## clean NiAl(110) surface, surface Ni atom (bonded to 6 Al and 4 Ni, and to W of the adsorbate; 0.2 Å below the adsorbate-free surface's top heavy atom) beside intact adsorbed WCl5, θ = 1.08 nm⁻²
RPBE ΔSCF on r²SCAN+rVV10 geometries results
remark: its lab check passed, but had no case like this
Ni 2p3/2 binding energy (referenced to the Fermi level, calibrated to one measured line): 852.90 eV
Ni 2p3/2 relative binding energy (substrate line set to zero): 0.03 eV

## clean NiSi(010) surface (indexed in Pnma with b as the shortest axis), surface Ni atom (bonded to 5 Si, and to Ga of the adsorbate; 0.1 Å below the adsorbate-free surface's top heavy atom) beside reacted GaEt3 (split into C2H5Ga (on Ni) and 2 × C2H5 (on Si)), θ = 0.89 nm⁻²
r²SCAN ΔSCF on r²SCAN+rVV10 geometries results
remark: its lab check passed, but had no case like this; the thin slab distorts; the surface is metastable, as it has a lower form; its calibration, in a metal, may not carry over; other products may be lower
Ni 2p3/2 binding energy (referenced to the Fermi level, calibrated to one measured line): 853.27 eV